{"compound": "cubic SiC (3C, F-43m) with 6.25% of the carbon atoms replaced by bismuth (3.0×10²¹ cm⁻³)", "system": "periodic array of neutral dopants, at the undoped r2SCAN lattice, no spin-orbit coupling", "method": "LAK on r2SCAN geometries", "remark": "not checked against measurements; the valence band edge is ill-defined", "calculated mean energy of the second-lowest impurity band in the gap (above the valence band edge) [eV]": 0.51, "calculated bottom of the second-lowest impurity band in the gap (above the valence band edge) [eV]": 0.12, "calculated top of the second-lowest impurity band in the gap (above the valence band edge) [eV]": 0.92, "filling of the second-lowest impurity band in the gap [%]": 100, "share on Bi of the second-lowest impurity band in the gap [%]": 31, "share on Bi's neighbors of the second-lowest impurity band in the gap [%]": 16}
{"compound": "3.0×10²¹ cm⁻³ Ge-doped SiC (polytype 4H, P63mc, C-site dopant fraction 6.25%)", "system": "periodic array of neutral dopants, site beside 4 Si (hexagonal), at the undoped r2SCAN lattice, site symmetry 3m, no spin-orbit coupling", "method": "TASK on r2SCAN geometries", "remark": "not checked against measurements; another form is close in energy, and other methods may prefer it; the valence band edge is ill-defined", "calculated mean energy of the second-lowest impurity band in the gap (above the valence band edge) [eV]": 0.82, "calculated bottom of the second-lowest impurity band in the gap (above the valence band edge) [eV]": -0.15, "calculated top of the second-lowest impurity band in the gap (above the valence band edge) [eV]": 1.60, "filling of the second-lowest impurity band in the gap [%]": 100, "share on Ge of the second-lowest impurity band in the gap [%]": 35, "share on Ge's neighbors of the second-lowest impurity band in the gap [%]": 27}